DFT results

Task: estimate the TPSS result for Sr2P2O7 (space group C2/m).
Answer: electron effective mass 0.50 m_e

Task: estimate the LDA result for Cd2Zn3S4Se (space group I-4m2).
Answer: volume 21 Å³/atom

Task: estimate the GW (G₀W₀@r2SCAN) result for ordered Mg0.5Zn0.5O (space group P4/mmm, #123) ([110] axis strained uniaxially by -0.5%).
Answer: theoretical band gap 3.9 eV
Measurements on Mg0.5Zn0.5O (alloy) find a band gap of 4.5 eV (film).

Q: What does HSE06 give for Co2Ni3Ru3 (space group Immm, #71) (remark: doubtful)?
A: The volume is 13 Å³/atom.

Q: What does r2SCAN give for ZrTiC (space group Pmmn, #59)?
A: The lattice constant a is 3.231 Å, the lattice constant b is 4.255 Å, the lattice constant c is 6.692 Å, the density is 5.453 g/cm³ and the mean distance to the nearest neighbour is 2.174 Å.

Task: estimate the HSE06 result for Mn2As7P (space group P1).
Answer: volume 17 Å³/atom

Task: estimate the OFR2 result for Nb2RuZn (space group P4/mmm).
Answer: theoretical band gap 0.0 eV

Task: estimate the r2SCAN result for Ti2TaGe (space group Fm-3m, #225) (in the unit cell of Ti2TaSn).
Answer: resistivity at 300 K 49 μΩ cm

Q: What does TASK give for MgThN2 (space group Pmmn, #59)?
A: The hole mass (harmonic mean over directions) is 1.206 m_e.

Q: What does PBEsol give for B3P2N (space group P3m1, #156)?
A: The elastic constant C33 is 525.9 GPa, the elastic constant C44 is 152.3 GPa, the Poisson's ratio (Hill average) is 0.212, the Vickers hardness (empirical estimate) is 21.39 GPa, the longitudinal speed of sound in a polycrystal is 11.17 km/s and the transverse speed of sound in a polycrystal is 6.753 km/s.

Task: estimate the PBEsol result for Mg3Zn4S7 (space group R3m).
Answer: lowest optical phonon at the zone centre (negative if imaginary) 30.62 cm⁻¹, mean electronic relative permittivity 5.212, long-wavelength refractive index (mean over directions) 2.283 and birefringence (extraordinary less ordinary index) -0.044

Task: estimate the r2SCAN result for TaMo4 (space group I4/m) (+2.4% biaxial strain in the (001) plane).
Answer: lowest optical phonon at the zone centre (negative if imaginary) 145.2 cm⁻¹

Q: What does mBEEF give for Ti6CN5 (space group P-3m1, #164)?
A: The formation energy is -1.7 eV/atom.

Task: estimate the WC result for HgGeS (space group P3m1, #156).
Answer: density of states within about 0.2 eV of the Fermi level 0.195 states/eV per atom and mean Fermi velocity 6.791 10⁵ m/s

Task: estimate the r2SCAN result for CuPt4 (space group Fmmm, #69).
Answer: density of states within about 0.4 eV of the Fermi level 1.228 states/eV per atom and highest zone-centre vibration of the computed cell 226.4 cm⁻¹

Task: estimate the SevenNet-l3i5 (machine-learned potential) result for rock-salt baria (+1.2% (001) biaxial strain).
Answer: volume 22 Å³/atom

Q: What does LDA give for In2Ga5P3As4 (space group R3m, #160)?
A: The volume is 23 Å³/atom.

Task: estimate the HSE12 result for eta-Ti3N2 (space group R-3m) (at 10 GPa) (remark: without LO-TO splitting).
Answer: highest zone-center phonon 616 cm-1

Task: estimate the HSE06 result for Ag2TeF6 (space group P-31m).
Answer: formation energy -1.6 eV/atom

Q: What does r2SCAN give for PbSn2Se3 (space group P-3m1, #164)?
A: The elastic constant C44 is 46.64 GPa, the Poisson's ratio (Hill average) is 0.250, the longitudinal speed of sound in a polycrystal is 3.722 km/s, the transverse speed of sound in a polycrystal is 2.148 km/s and the elastic Debye temperature is 233.8 K.

Task: estimate the PBEsol result for HgPb2Cl4 (space group C2/m, #12).
Answer: theoretical band gap 1.8 eV

Q: What does HSE06 give for ZnInAsSe (space group R3m, #160)?
A: The formation energy is -0.6 eV/atom.

Q: What does SevenNet-0 (machine-learned potential) give for Ni2AuSi (space group P4/mmm, #123)?
A: The volume is 13 Å³/atom.

Task: estimate the AM05 result for Li3H3I2ClBr3 (space group Cm, #8) (-0.5% (001) biaxial strain).
Answer: energy relative to the unstrained cell 0.104 meV/atom and mean in-plane stress, positive in tension -0.114 GPa